Simulation summary

formula, symmetry, case, method, remark, result
amorphous indium gallium zinc oxide with an atomic ratio of In:Ga:Zn = 1:4:1, -, nearest metal to an H on metal at an O vacancy holding one H (charge -1; with two electrons trapped on metals), LAK ΔSCF on r²SCAN geometries, not checked against measurements; a learned potential made the glass; some sites may ionize in a larger cell; some sites include a lasting rearrangement of the glass; most sites are probably less stable than at charge +1, Ga 2p ΔBE spread (1σ over the 6 selected sites that are Ga) 0.32 eV
Ga-As bond-breaking step in wet etching of GaAs (modeled by the Ga(OH)2(H2O)-AsH2 cluster) by liquid water, -, "1 further explicit water, in pure water, hydrolysis", LC-ωPBE-D3(BJ)/SMD//B3LYP-D4, this method missed its lab check; includes the metal's uptake of water; the metal may hold too few waters, "relative Gibbs energy of the pre-reactive complex (25 °C, separated reactants as zero) 5.6 kJ/mol; Gibbs energy of the first transition state relative to the separated reactants (3 H transfers, 25 °C) 68.0 kJ/mol; free-energy change at 25 °C from the separated reactants to the intermediate with the bond unbroken and no new group besides water on the metal 20.3 kJ/mol; Gibbs energy of the second transition state relative to the separated reactants (Ga-O forms and Ga-As breaks, 25 °C) 60.3 kJ/mol; relative Gibbs energy of the post-reaction complex (25 °C, separated reactants as zero) 15.7 kJ/mol"
MoCl4* → MoCl3* + Cl* on Mo(110) precovered with 5.3 Cl/nm², -, slab cell with a surface area of 1.12 nm², harmonic transition-state theory on RPBE//rev-vdW-DF2, "the layer rearranges into a higher form than its reference, and a lower one may exist; may be too fast, as any rise to the separated fragments isn't counted; further bonds break past the saddle", "log10 of the probability of reaction per impinging gas molecule at 300 °C, provided the layer does not block it 0.0"
ZrNi2Si2, I4/mmm, -, r²SCAN with spin–orbit coupling, not checked against measurements, squared Drude plasma frequency (ħω_p)² along a 21.7 eV²; square of the intraband plasma energy along the c axis 41.6 eV²
alpha-quartz silicon(IV) oxide, -, "Se_O defect, charge -1, spin 1/2, about C1 symmetry, nucleus: Si with 3 O at 1.67 to 1.69 Å and 1 Se at 2.43 Å, with the most spin", HSE, this charge is never the stable one, N↑ − N↓ in the atom's Voronoi cell 0.470 electrons; l = 0 projected spin population in the atom's PAW sphere 0.111 electrons; atomic p spin population ρp (PAW sphere) 0.102 electrons; d contribution to the site's PAW-sphere spin magnetisation 0.018 electrons
a free-standing (010) film of 6 cation layers cut from polar orthorhombic (Pca21) ZrO2, -, "polar axis c, at -3% biaxial strain, bare", r²SCAN+rVV10, not checked against measurements, mean bond distance from O to its 2 nearest-neighbor cations at the surface where the vacuum level is higher 2.02 Å; average Bader charge of O bonded to 2 cations at the surface with the higher vacuum level -1.27 e; mean bond distance from O to its 3 nearest-neighbor cations at the surface where the vacuum level is higher 2.09 Å; average Bader charge of O bonded to 3 cations at the surface with the higher vacuum level -1.32 e; mean bond distance from O to its 4 nearest-neighbor cations at the surface where the vacuum level is higher 2.24 Å; average Bader charge of O bonded to 4 cations at the surface with the higher vacuum level -1.34 e
amorphous indium gallium zinc oxide with an atomic ratio of In:Ga:Zn = 4:1:1, -, "O atom (bonded to 3 In and 1 Zn; to 2 In and 1 Zn without the defect; 3.84 Å from the defect) at interstitial H (charge -1; as H on metal; nearest metals In at 1.8 Å, In at 2.5 Å, In at 2.9 Å, Zn at 3.3 Å and Zn at 3.5 Å)", HSE06 on r²SCAN geometries, such values missed their lab check; a learned potential made the glass; usually not the lowest form at this charge; includes a lasting rearrangement of the glass, nuclear quadrupole coupling constant C_Q of ¹⁷O -2.96 MHz
the gas-phase reaction GeH3I → GeH2I + H, -, -, a collision-limit estimate on ωB97M-V//PBE0-D3(BJ), not checked against measurements, upper-limit estimate of log10(k∞ / s⁻¹) at T = 200 °C -19.9; upper-limit estimate of log10(k∞ / s⁻¹) at T = 300 °C -13.4; upper-limit estimate of log10(k∞ / s⁻¹) at T = 400 °C -8.8
adsorbed layer of oxygen atoms on the Si termination of C49-TiSi2(021) (lattice constants a < c < b), -, slab cell with a surface area of 1.36 nm², rev-vdW-DF2, "the surface itself rearranges; may be far too high, as forms that rebuild the surface were set aside", work function at a coverage of 14.7 per nm² 5.74 eV; average Bader charge per adsorbate at a coverage of 14.7 nm⁻² -1.52 e; work function at a coverage of 16.9 per nm² 5.50 eV; average Bader charge per adsorbate at a coverage of 16.9 nm⁻² -1.51 e
La on the Zr sublattice paired with a missing O atom at the 180° ferroelectric domain wall on (010) in polar orthorhombic (Pca2₁) ZrO2, -, "no sign change of the tetragonal X2⁻ mode, polar layers in register, net charge +1, defect at fractional positions (0, 0, 0) and (-0.25, -0.25, 0.25) of the nonpolar parent, O site with CN = 3, wall area 54 Å² per defect, wall migration by the shift-inside path (O stays in its cation tetrahedron)", r²SCAN on r²SCAN+rVV10 geometries, not checked against measurements, "barrier to domain-wall motion in the defect-free reference, same wall area 0.056 eV"
free pair of neutral manganese and silver atoms, -, "lowest-energy state found, zero impact parameter, as a function of c.m. collision energy", scalar-relativistic r²SCAN, not checked against measurements, minimum approach distance at an energy of 1 eV 1.922 Å; minimum approach distance at an energy of 3 eV 1.797 Å; minimum approach distance at an energy of 10 eV 1.584 Å; minimum approach distance at an energy of 30 eV 1.339 Å; minimum approach distance at an energy of 100 eV 1.055 Å; minimum approach distance at an energy of 300 eV 0.819 Å
SiO2 film on the Si(001) substrate in model 2, -, O atom (bonded to 2 Si at 1.69 Å with an angle of 139°; 2.0 Å into the Si from the interface) in a stack, HSE06 ΔSCF, atoms' shifts narrowly missed their lab check; one small model of the interface; includes this model's interface dipole, O 1s binding energy shift relative to the average inside the amorphous SiO2 -1.46 eV
low-density amorphous structure of InGaZnO4 at 5.53 grams per cubic centimetre, -, "O atom (neighbours Ga at 1.83 Å (which has 4 O), Ga at 1.92 Å (4 O), In at 2.06 Å (5 O); 1.38 Å from the defect) at an O vacancy (charge +2; the missing O was bonded to 1 In, 2 Ga and 1 Zn; nearest metals Ga at 2.1 Å, Ga at 2.2 Å, In at 2.5 Å, Zn at 2.8 Å and Ga at 3.7 Å)", LAK with a full core hole on r²SCAN geometries, such values missed their lab check; a learned potential made the glass, "O K-edge NEXAFS onset shift referenced to the same atom without the defect 0.53 eV; ΔE_centroid (O K-edge XAS, relative to the same atom without the defect) 0.51 eV"
gas-phase dissociative ionization e⁻ + Al(CH2tBu)Cl2 → AlCl2⁺ + CH2tBu + 2 e⁻, -, -, ωB97M-V//ωB97X-D3(BJ), not checked against measurements, thermodynamic threshold (T = 0 K) 11.28 eV
H/Ge(100)-(2×1) at 1 ML coverage (one H on each dimerized Ge), -, "band of the bend of GeH bonded to three Ge (16 modes per cell), 1.3 nm² per periodic cell", GGA-PBEsol, "not checked against measurements; rough, from few k-points", in-plane IR intensity per cell (x + y) 8800 km/mol
4H-carborundum, -, "Va_Si-F_C pair, C_h–Si_k site pair, total magnetization 1 μ_B (q = 0) and 0 μ_B (q = -1)", HISS, such values missed their lab check, "Franck–Condon shift dFC in charge state 0, from the geometry of charge state -1 0.45 eV; Huang–Rhys factor in charge state 0, starting from the geometry of charge state -1 6.1; accepting-mode phonon energy ħΩ for charge state 0, along the 0/-1 configuration coordinate 68 meV; Franck–Condon shift dFC in charge state -1, from the geometry of charge state 0 0.47 eV; Huang–Rhys factor in charge state -1, starting from the geometry of charge state 0 6.1; accepting-mode phonon energy ħΩ for charge state -1, along the 0/-1 configuration coordinate 72 meV"